At the r2SCAN+D4 level, tetragonal Ta4SeS (001) (P4mm, No. 99) shows a surface energy σ of 0.23 J m⁻².
According to r2SCAN meta-GGA, the (201) surface of Ca3In2Ge3 (Pnma) has a surface energy σ of 0.82 J m⁻².
According to r2SCAN+D4, monoclinic GeNb2Te4 (001) (P2_1/c, No. 14) has a surface energy σ of 0.13 J m⁻².
According to DFT (PBEsol), orthorhombic ScO (010) (Pmmn, No. 59) has a surface energy σ of 1.10 J m⁻².